Simulation summary

| Formula | Space group | Case | Theory | Remark | Result |
|---|---|---|---|---|---|
| Co2Nb | Fd-3m, cubic | - | LDA | - | electronic DOS in a window of about ±0.4 eV centered on the Fermi energy 1.511 states/eV per atom |
| LaAuSbBi | Pmm2, orthorhombic | - | r²SCAN | - | electronic DOS in a window of about ±0.4 eV centered on the Fermi energy 0.327 states/eV per atom |
| CrVTi10 | P-62m, hexagonal | 2/2 superlattice | GGA-PBEsol | - | electronic DOS in a window of about ±0.4 eV centered on the Fermi energy 1.429 states/eV per atom; spin polarization ratio near the Fermi energy 6.77 %; maximum local spin moment 1.656 μ_B |
| Ga2NdSb | P4/mmm, tetragonal | - | GGA-PBEsol | - | electronic DOS in a window of about ±0.4 eV centered on the Fermi energy 1.702 states/eV per atom; spin polarization ratio near the Fermi energy 72.94 %; maximum local spin moment 3.026 μ_B |
| IrAlTa3Zr3 | R32, rhombohedral | 2/2 superlattice | HSE | - | electronic DOS in a window of about ±0.4 eV centered on the Fermi energy 0.601 states/eV per atom |
| Co3PtZr2Ge4 | P-4m2, tetragonal | - | MS0 | - | electronic DOS in a window of about ±0.4 eV centered on the Fermi energy 0.439 states/eV per atom |
| InAlB4 | Pmmm, orthorhombic | 1/1 superlattice | LDA | - | electronic DOS in a window of about ±0.4 eV centered on the Fermi energy 0.156 states/eV per atom |
| Pb2Tl2KCs | P4mm, tetragonal | - | OFR2 | - | electronic DOS in a window of about ±0.4 eV centered on the Fermi energy 0.403 states/eV per atom |
| Zn2Au2LuMg | P-3m1, trigonal | - | GGA-PBEsol | - | electronic DOS in a window of about ±0.4 eV centered on the Fermi energy 0.416 states/eV per atom |
| Ta2Nb2FePt | Cmme | 1 + 1 superlattice | GGA-PBEsol | - | electronic DOS in a window of about ±0.4 eV centered on the Fermi energy 0.971 states/eV per atom; modulus of rigidity (Hill average) 68.14 GPa; Young's modulus E in the Hill approximation 186.1 GPa; ν (Hill average) 0.365; aggregate compressional wave velocity VP 4.864 km/s; shear sound speed (polycrystalline) 2.239 km/s |
| DyKO2 | R-3m, rhombohedral | - | GGA-PBEsol | doubtful | electronic DOS in a window of about ±0.4 eV centered on the Fermi energy 1.097 states/eV per atom |
| NbTaS4 | P-3m1, trigonal | 4/4 superlattice | r2SCAN+D3(BJ) | - | electronic DOS in a window of about ±0.4 eV centered on the Fermi energy 0.651 states/eV per atom |
| MgAuB4 | P6/mmm | 1 + 1 superlattice | WC | - | electronic DOS in a window of about ±0.4 eV centered on the Fermi energy 0.281 states/eV per atom |
| MnCrAsP | Pm, monoclinic | 1/1 superlattice | r²SCAN | - | electronic DOS in a window of about ±0.4 eV centered on the Fermi energy 0.403 states/eV per atom; spin polarization ratio near the Fermi energy -44.67 %; maximum local spin moment 2.576 μ_B |
| 1T-NbS2 | P-3m1, trigonal | - | r²SCAN | - | electronic DOS in a window of about ±0.4 eV centered on the Fermi energy 0.519 states/eV per atom |
| SnIr4Sc2Ge | P4/nmm, tetragonal | 2/2 superlattice | BEEF-vdW | doubtful: the k-mesh, or the interpolation on it, may be too coarse | electronic DOS in a window of about ±0.4 eV centered on the Fermi energy 0.200 states/eV per atom |
| InRu2W | Fm-3m, cubic | - | v2-sregTM | - | electronic DOS in a window of about ±0.4 eV centered on the Fermi energy 1.192 states/eV per atom |
| Al2PtIr | Fm-3m, cubic | 1/1 superlattice | r²SCAN | - | electronic DOS in a window of about ±0.4 eV centered on the Fermi energy 0.512 states/eV per atom |
| Pt2Ag5Au5 | Pmmm | 1 + 1 superlattice | LDA | - | electronic DOS in a window of about ±0.4 eV centered on the Fermi energy 0.389 states/eV per atom |
| TaSe2 | R-3m, rhombohedral | - | rev-vdW-DF2 | - | electronic DOS in a window of about ±0.4 eV centered on the Fermi energy 0.487 states/eV per atom |
| L12 TiIr3 | Pm-3m | - | BEEF-vdW | - | electronic DOS in a window of about ±0.4 eV centered on the Fermi energy 0.746 states/eV per atom |
| Ni4Co3Mo | I4/mmm, tetragonal | - | GGA-PBEsol | - | electronic DOS in a window of about ±0.4 eV centered on the Fermi energy 1.193 states/eV per atom; spin polarization ratio near the Fermi energy -33.82 %; maximum local spin moment 1.673 μ_B |
| PdB | Pnma, orthorhombic | - | r²SCAN | doubtful: it relaxed to a cell whose proportions differ from the given one's by over 8% | electronic DOS in a window of about ±0.4 eV centered on the Fermi energy 0.350 states/eV per atom |
| Hf2ZrSe | Cmcm, orthorhombic | - | MS2 | - | electronic DOS in a window of about ±0.4 eV centered on the Fermi energy 0.613 states/eV per atom |